Calculated properties

| crystal | space group | system | theory | remark | result |
|---|---|---|---|---|---|
| reaction cyclo[C(CH)CHCHCHCH]* → cyclo[CCHCHCHCH]* + CH* on Si-terminated HfSi(210) (axes b < c < a) | - | - | r2SCAN+rVV10//rev-vdW-DF2 | the same calculation in rev-vdW-DF2 missed its lab check | transition-state energy relative to the adsorbed reactant 1.59 eV |
| amorphous Ga-Zn mixed oxide with a molar Ga-to-Zn ratio of 1:2 | - | Ga atom (bonded to 4 O; 3.91 Å from the defect) at interstitial H (charge -1; as a hydroxyl; nearest metals Ga at 2.4 Å, Ga at 2.5 Å, Zn at 2.8 Å, Ga at 2.8 Å and Zn at 3.3 Å) | r2SCAN | such values missed their lab check; a learned potential made the glass; it may ionize in a larger cell; metals trap two of the electrons, and in HSE06 such forms are almost never as stable as charge +1; includes a lasting rearrangement of the glass | ⁷¹Ga C_Q 11.0 MHz; quadrupolar asymmetry parameter η_Q 0.78 |
| Ti(CH3)Cp2 adsorbed on Si/Ti-terminated Ti5Si3(0001) | - | - | RPBE//rev-vdW-DF2 | the same calculation in rev-vdW-DF2 missed its lab check; the program warned about an electronic state; an adsorbate's ring lies on the surface, and has nearly left its metal; some starts fell apart, so it may be short-lived | formation energy referenced to solid Ti and gas-phase CH4 and H2 11.51 eV |
| SiO2 (amorphous) with 2.1 × 10¹⁴ OSiMe3/cm² and 2.1 × 10¹⁴ OH/cm² | - | etch step (*O)3Si(OSi(CH3)3) + H2O(g) → (*O)2Si(OH)(OSi(CH3)3) + *OH (H2O breaking the Si-O back bond), at the Si that starts bonded to O at 1.59, O at 1.61, O at 1.65 and O at 1.65 Å, whose 1.65 Å bond breaks, 1.45 nm² cell | HSE06-D3(BJ)//r2SCAN+rVV10 | not checked against measurements; one patch of a glass that a learned potential made; one site of one small amorphous model | pre-reaction adsorption energy (negative = favorable) -0.33 eV; product energy relative to the separated reactants -1.03 eV; net energy change from non-interacting reactants to product at the preferred site among those tested -1.35 eV |
| adsorbate-free Ti (0001) facet | - | C atom (in C3H7Si; bonded to 3 H and Si) of reacted SiMe3Cl (split into C3H7Si (on Ti), 2 × H (on Ti) and Cl (on Ti)), coverage 0.84 per nm² | RPBE ΔSCF on r2SCAN+rVV10 geometries | its lab check passed, but had no case like this; other products may be lower | C 1s binding energy (referenced to the Fermi level, calibrated to one measured line) 284.46 eV |
| wurtzite GaN | P63mc | In on Ga's site next to a vacancy of N, charge +2, spin 1/2, about Cs symmetry, nucleus: Ga with 4 N at 1.92 to 1.99 Å, 6.33 Å from the atom with the most spin, mean of 2 alike | HSE06 | - | ⁶⁹Ga quadrupole coupling constant 14.8 MHz; electric field gradient asymmetry parameter 0.49; ∫(ρ↑ − ρ↓) dV over the atom's Voronoi cell 0.002 electrons; s-projected spin magnetization within the atom's PAW sphere 0.001 electrons; local p-channel spin population (PAW-sphere projection) 0.001 electrons; integrated d spin density inside the atomic PAW sphere 0.001 electrons |
| oxygen interstitial at the Σ75 asymmetric grain boundary (3 -4 0)/(2 -11 10) in face-centered cubic iridium, misorientation angle 52.2° | - | site ranked 42 of 132 from the most stable by a learned potential, 0.9 solute atoms per nm² | PBEsol + spin-orbit coupling + Landauer transport | the same calculation in r2SCAN missed its lab check on pure metals' clean boundaries | added area-specific resistance vs. the undoped boundary 0.052 fΩ m²; ASR (area-specific resistance) 0.664 fΩ m²; mean electron reflection probability for incidence from the (3 -4 0) grain 56.5 %; mean electron reflection probability for incidence from the (2 -11 10) grain 56.0 %; Landauer conductance per unit cross-sectional area 0.8469 ×10¹⁵ S/m² |
| baddeleyite-type HfO2 | - | oxygen-site selenium, charge +3, spin 1/2, on the O site with 3 Hf at a mean 2.08 Å, about C1 symmetry, nucleus: O with 4 Hf at 2.12 to 2.39 Å, 3.14 Å from the atom with the most spin | DD-PBE0 on HSE06 geometries | this charge is never the stable one | ¹⁷O isotropic hyperfine coupling constant -6.41 MHz; ¹⁷O anisotropic HFCC A_aniso (A∥ = A_iso + 2A_aniso) -4.41 MHz; ¹⁷O quadrupolar coupling constant C_Q -0.72 MHz; ∫(ρ↑ − ρ↓) dV over the atom's Voronoi cell 0.033 electrons |
| hydroxylated bixbyite Y2O3(111), with 3.1 bridging OH per nm² | - | surface Y atom (bonded to 5 O, and to O of the adsorbate; 1.5 Å below the adsorbate-free surface's top heavy atom) beside reacted HCOOH (split into CHO2 (on Y) and H (on O)), coverage 0.52 per nm² | r2SCAN+rVV10 | other products may be lower | d_min(Y–O) 2.24 Å; length of the longest yttrium–oxygen bond 2.35 Å; bond length between surface Y and adsorbate O 2.60 Å |
| amorphous SiO2/amorphous InGaZnO4 heterostructure | - | O atom (bonded to 1 H at 0.99 Å, 1 Si at 1.69 Å and 1 Zn at 2.05 Å; bonded to the added H; 0.2 Å into the amorphous InGaZnO4 from the interface) at an O vacancy with added H and F (charge +2; 0.3 Å into the amorphous InGaZnO4 from the interface) in a stack | PBEsol ΔSCF on HSE06 geometries | atoms' shifts narrowly missed their lab check; one small model of the interface; includes a wider rearrangement of the stack | O 1s binding energy shift relative to the average inside the defect-free amorphous InGaZnO4 3.24 eV; initial-state O 1s CLS vs. the mean line of the defect-free a-InGaZnO4 interior 1.77 eV; final-state relaxation component of the oxygen 1s photoemission shift from the average line inside the amorphous InGaZnO4 before the defect is introduced 1.47 eV |
| Ni3Si | Pm-3m, #221 | vacancy-assisted potassium migration, on Ni's site, paired with a vacancy of Ni | RPBE on r2SCAN geometries | not checked against measurements; the host rearranges differently round the pair and the lone vacancy; in the lowest pair an atom of Si has filled the Ni vacancy and left its own site empty | vacancy–solute binding energy, positive for attraction 1.60 eV |
| originally adsorbate-free amorphous Al2O3 following oxygen-to-fluorine exchange (5.4 O removed per nm², 2 F added per O removed) | - | 1.11 nm² cell | r2SCAN+rVV10 | a rebuilt layer, which a real surface needn't reach; one patch of a glass that a learned potential made; the slab may be too thin | pre-modification mean Bader charge, lifted surface Al bonded to 2 added F 2.58 e; post-modification mean Bader charge, lifted surface Al bonded to 2 added F 2.61 e; Al–O bond length before modification, averaged over the intact back bonds of raised surface Al bonded to 2 added F 1.767 Å; average length of the intact Al–O back bonds after surface modification (lifted surface Al bonded to 2 added F) 1.790 Å |